Computed values

F⁻-induced Si–Si bond scission in the silicon model cluster Si(SiH₃)F₂–SiH₃ in water, 1 extra explicit H2O, 1 M etchant, associative mechanism; ωB97M-V/SMD//B3LYP-D4 (remark: this method missed its lab check; no saddle was found, so a constrained structure stands in for it; with so few waters the separated reactants lie too high, so the etchant seems too reactive); Gibbs energy of the third transition state relative to the separated reactants (Si-O forms and H transfer, 25 °C) 6.8 kJ/mol
the aqueous cleavage of the In-As bond of In(OH)2(H2O)-AsH2 (a cluster model of InAs) by HF, 3 further explicit waters, etchant at 1 mol/L, a path on which the metal first binds the new group; r²SCAN-D4/SMD//B3LYP-D4 (remark: this method missed its lab check; in ωB97M-V/SMD it lies below a neighboring minimum, so is no barrier from that side; includes the metal's uptake of water; the metal may hold too few waters); Gibbs energy of the third transition state relative to the separated reactants (In-As breaks, 25 °C) 12.7 kJ/mol
the aqueous cleavage of the Ge-Ge bond of Ge(OGeH3)3-GeH3 (a cluster model of germanium under its native oxide) by F⁻, 3 further explicit waters, etchant at 1 mol/L, associative path; ωB97M-V/C-PCM//B3LYP-D4 (remark: this method missed its lab check; the vibrations don't confirm a saddle); Gibbs energy of the third transition state relative to the separated reactants (Ge-O forms, 25 °C) 129.1 kJ/mol
aqueous hydrolysis of the silicon–nitrogen bond by H2O in silicon nitride modeled as the SiF₃-NHSiH₃ cluster, 6 additional explicit water molecules, pure water, associative mechanism; ωB97M-V/C-PCM//B3LYP-D4 (remark: this method missed its lab check; no saddle was found, so a constrained structure stands in for it); Gibbs energy of the third transition state relative to the separated reactants (Si-N breaks, 25 °C) -1.7 kJ/mol
H₃O⁺-mediated Ge–O bond hydrolysis in Ge(OH)–OGeOH (GeO cluster model) in aqueous solution, explicit solvation by 3 further H2O, 1 mol dm⁻³ etchant, by an associative mechanism; ωB97M-V/SMD//B3LYP-D4 (remark: this method missed its lab check; in ωB97M-V/SMD it lies below a neighboring minimum, so is no barrier from that side); Gibbs energy of the third transition state relative to the separated reactants (Ge-O forms, 25 °C) 12.1 kJ/mol; Gibbs energy of the fourth transition state relative to the separated reactants (Ge-O breaks, 25 °C) 11.1 kJ/mol
reaction in water of the H₂PO₄⁻ anion with the silicon nitride model compound Si(NHSiH₃)(NH₂)₂-NHSiH₃ to break the Si–N bond, explicit solvation by 3 further H2O, 1 mol dm⁻³ etchant, by an associative mechanism; ωB97M-V/SMD//B3LYP-D4 (remark: this method missed its lab check); Gibbs energy of the third transition state relative to the separated reactants (Si-N breaks, 25 °C) 6.9 kJ/mol; Gibbs energy of the product complex relative to the separated reactants (25 °C) -28.5 kJ/mol
aq. HO₂⁻ oxidation of Ge(OH)₃-SiH₃ (Ge-Si bond, cluster model for SiGe), 3 extra explicit H2O, [etchant] = 1 M, multistep oxidation pathway; ωB97M-V/SMD//B3LYP-D4 (remark: this method missed its lab check); Gibbs energy of the third transition state relative to the separated reactants (Ge-O forms and O-O breaks, 25 °C) 2.1 kJ/mol
Ge–O bond cleavage in Ge(OH)₃-OGe(OH)₃ (a cluster model of GeO₂) by HF in aqueous solution, explicit solvation by 2 further H2O, 1 mol dm⁻³ etchant, by an associative mechanism; ωB97M-V/C-PCM//B3LYP-D4 (remark: this method missed its lab check; the vibrations don't confirm a saddle); Gibbs energy of the third transition state relative to the separated reactants (Ge-O breaks, 25 °C) 19.0 kJ/mol
two-HF pathway for Si–N cleavage of the silicon nitride model cluster Si(OH)F₂-NHSiH₃ in water, explicit solvation by 3 extra waters, 1 molar etchant in preassociated form, associative channel; PBE0-D3(BJ)/SMD//B3LYP-D4 (remark: this method missed its lab check; no saddle was found, so a constrained structure stands in for it); Gibbs energy of the third transition state relative to the separated reactants (Si-N breaks, 25 °C) 0.4 kJ/mol
Al–P bond cleavage in AlCl₂(H₂O)-PH₂ (a cluster model of AlP) by HF in aqueous solution, 3 additional explicit water molecules, 1 M etchant, pathway in which the metal first binds the incoming group; PBE0-D3(BJ)/SMD//B3LYP-D4 (remark: this method missed its lab check; in ωB97M-V/SMD it lies below a neighboring minimum, so is no barrier from that side; includes the metal's uptake of water; the metal may hold too few waters); Gibbs energy of the third transition state relative to the separated reactants (Al-P breaks, 25 °C) -84.2 kJ/mol
H₂SO₅-induced Ge–Ge bond oxidation in a GeH(GeH₃)(OH)-GeH₃ cluster modeling elemental Ge under aqueous conditions, 3 extra explicit H2O, preassociated etchant at 1 mol/L, multistep oxidation; ωB97M-V/C-PCM//B3LYP-D4 (remark: this method missed its lab check; probably too high, as this functional overestimates saddles with a long O-O bond); Gibbs energy of the third transition state relative to the separated reactants (2 Ge-O bonds form, Ge-Ge breaks and O-O breaks, 25 °C) 116.2 kJ/mol
H₂SO₅-induced Ge–Ge bond oxidation in a GeH₂(OH)-GeH₃ cluster modeling elemental Ge under aqueous conditions, 3 extra explicit H2O, preassociated etchant at 1 mol/L, multistep oxidation; ωB97M-V/C-PCM//B3LYP-D4 (remark: this method missed its lab check; probably too high, as this functional overestimates saddles with a long O-O bond); Gibbs energy of the third transition state relative to the separated reactants (2 Ge-O bonds form, Ge-Ge breaks, O-O breaks and H transfer, 25 °C) 131.2 kJ/mol
Ga–P bond cleavage in Ga(OH)₂(H₂O)-PH₂ (a cluster model of GaP) by HF in aqueous solution, no added explicit water, 1 mol L⁻¹ etchant, pathway initiated by coordination of the incoming group at the metal; DLPNO-CCSD(T)/CBS//B3LYP-D4 plus ωB97M-V/SMD solvation (remark: this method missed its lab check; in ωB97M-V/SMD it lies below a neighboring minimum, so is no barrier from that side; includes the metal's uptake of water; the metal may hold too few waters); Gibbs energy of the third transition state relative to the separated reactants (Ga-P breaks, 25 °C) -26.9 kJ/mol
acid hydrolysis of the Si–N bond in the silicon nitride cluster model SiF₃-NHSiH₃ by H₃O⁺ in aqueous solution, explicit solvation by 4 further H2O, 1 mol dm⁻³ etchant, by an associative mechanism; r²SCAN-D4/SMD//B3LYP-D4 (remark: this method missed its lab check; no saddle was found, so a constrained structure stands in for it; probably too high, as the hydronium must stay beside the bond); Gibbs energy of the third transition state relative to the separated reactants (Si-N breaks, 25 °C) 3.3 kJ/mol
the aqueous cleavage of the Si-N bond of Si(OSiH3)2(NH2)-NHSiH3 (a cluster model of silicon oxynitride) by water (helped by NH3), 3 further explicit waters, etchant at 1 mol/L, associative path; ωB97M-V/SMD//B3LYP-D4 (remark: this method missed its lab check; in ωB97M-V/SMD it lies below a neighboring minimum, so is no barrier from that side); Gibbs energy of the third transition state relative to the separated reactants (H transfer, 25 °C) 9.8 kJ/mol
oxidation of the Ge–Si bond in Ge(SiH₃)(OH)₂-SiH₃ (a cluster model of SiGe) by aqueous H₂O₂ in the presence of H₃O⁺, 3 extra explicit H2O, preassociated etchant at 1 mol/L, multistep oxidation; ωB97M-V/C-PCM//B3LYP-D4 (remark: this method missed its lab check); Gibbs energy of the third transition state relative to the separated reactants (2 Ge-O bonds form, O-O breaks and 2 H transfers, 25 °C) 38.6 kJ/mol